| compound | case | method | remark | shortest H-N distance from the solute [Å] | Bader charge of solute H [e] | Voronoi volume of the H solute [Å3] |
|---|---|---|---|---|---|---|
| interstitial H at the metastable form of the coincidence interface of Si-terminated NiSi2(111) with N-terminated TiN(111) | most stable site, one solute atom per 0.88 nm², matched at 7:12 surface cells, rotated by 10.9°, TiN strained by -2.8% and -2.8% | DFT (r2SCAN) | an idealized interface, with no sites tried inside the TiN; the clean interface may be only metastable | 1.04 | 0.36 | 10.0 |
| H at the coincidence interface of Rh(111) with β-Si3N4(0001) | most stable site, one solute atom per 1.56 nm², matched at 25:3 surface cells, rotated by 30°, Si3N4 strained by 2% and 2% | DFT (r2SCAN) | an idealized interface, with no sites tried inside the Si3N4 | 1.03 | 0.36 | 9.1 |